First-principles data

compound & symmetry & case & method & remark & isotropic ²⁷Al hyperfine coupling a [MHz] & axial ²⁷Al hyperfine coupling b (A∥ = a + 2b) [MHz] \\
\hline
wurtzite AlN & - & H-N pair (H$_\text{i}$–N$_\text{i}$), charge +1, spin 1/2, about C1 symmetry, nucleus: Al with 4 N at 1.83 to 1.90 Å, 2.66 Å from the atom with the most spin & DD-PBE0 on HSE06 geometries & the isotropic part lacks core polarization & 40.2 & 5.77 \\
alpha-Al$_{2}$O$_{3}$ & R$\bar{3}$c & N-N pair (N$_\text{O}$–N$_\text{O}$), charge +2, spin 1, about C1 symmetry, nucleus: Al with 5 O at 1.84 to 1.97 Å and 1 N at 2.05 Å, 2.05 Å from the atom with the most spin & DD-PBE0 on HSE06 geometries & the isotropic part lacks core polarization & 20.4 & 3.75 \\